[MACE-MPA-0 (machine-learned potential)] CoMnGe [#194], Rh atom occupying a Co lattice site (Rh_Co), 1 in 12: energy of substitution = -0.14 eV
[r2SCAN meta-GGA] ZrCuSn [P-6m2], Pb substituting for Sn, 1 in 12: electronic density of states near the Fermi level (within about 0.4 eV) = 0.419 states/eV per atom
[BEEF-vdW] Zn₃Cu₃Au₂ [#47], Cd atom occupying a Cu lattice site (Cd_Cu) (next to 4 Au, 4 Cu and 4 Zn), 1 in 12 (remark: doubtful): electronic density of states near the Fermi level (within about 0.4 eV) = 0.258 states/eV per atom
[HSE06 hybrid DFT] TaAuAg, (110) film, about 8 Å thick, with Mg for the outermost Ag: electronic density of states near the Fermi level (within about 0.2 eV) = 0.376 states/eV per atom
[DFT-LDA] VTi [#129]: electronic density of states near the Fermi level (within about 0.4 eV) = 1.606 states/eV per atom
[v2-sregTM] PdZrGe(010) surface [#11], 5.9 Å film: theoretical band gap = 0.00 eV
[r2SCAN meta-GGA] barium yttrium oxide [#63], La atom occupying a Ba lattice site (La_Ba), 1 in 4: energy of substitution = -0.12 eV
[r2SCAN meta-GGA] dithallium triselenide(010) surface [#15], 12.6 Å film: surface energy σ = 0.19 J m⁻²
[HSE06 hybrid DFT] CrMoNbTa(110) surface [#216], 6.6 Å film (remark: doubtful): work function Φ = 4.70 eV
[rev-vdW-DF2] Pd₄CaP₂(001) surface [#136], 5.5 Å film: work function Φ = 4.22 eV
[DFT-LDA] Cd₃S₂Se(010) surface [#43], 18.8 Å film: theoretical band gap = 1.00 eV
[HSE06 hybrid DFT] Zn₂Ni₅As(100) surface [#139], 3.6 Å film: work function Φ = 4.63 eV